Computed values

## monoclinic HfO2 in #14, Sr_Hf-Cu_i pair, charge +2, spin 1/2, about C1 symmetry, nucleus: Hf with 7 O at 2.01 to 2.33 Å, 2.08 Å from the atom with the most spin
DFT-HSE06 results
remark: the isotropic part lacks core polarization
isotropic hyperfine coupling constant of ¹⁷⁷Hf: -27.0 MHz
dipolar ¹⁷⁷Hf hyperfine coupling constant T (A∥ = a_iso + 2T): -0.80 MHz